According to BEEF-vdW on rescaled rev-vdW-DF2 geometries, a single copper atom substituted into the titanium lattice 2.2 Å beneath the (0001) face (remark: the same calculation in rev-vdW-DF2 missed its lab check on pure metals; magnetic, but relaxed without spin) has a ΔE_sub (Cu from Cu(s), Ti to Ti(s)) of 0.26 eV and an E_segr from a like site at 4.5 Å depth to this site (negative if exothermic) of 0.17 eV. At the rev-vdW-DF2 level, a substitutional Rh atom in the top layer of Cu(111) (remark: this method missed its lab check on pure metals) shows a ΔE_sub (Rh from Rh(s), Cu to Cu(s)) of 0.20 eV and an E_segr from a like site at 4.1 Å depth to this site (negative if exothermic) of 0.27 eV.